formula	space group	system	method	remark	result
CH7N7O4	Pc	-	LDA	doubtful	hole eff. mass (directional harmonic avg.) 4.371 m₀
NiFeCaSi2	I-4m2	(001)-plane biaxial strain: -1%	HSE	-	theoretical band-gap energy 0.00 eV
PtCaO3	P6_3/mmc	-	SCAN	doubtful: it includes the strain energy of another functional's geometry	ΔEf -1.61 eV atom⁻¹
Cs2SiAsP	Ima2	-	PET-OMAD-S (machine-learned potential)	without LO-TO splitting	maximum zone-center phonon frequency (no LO-TO splitting) 459 1/cm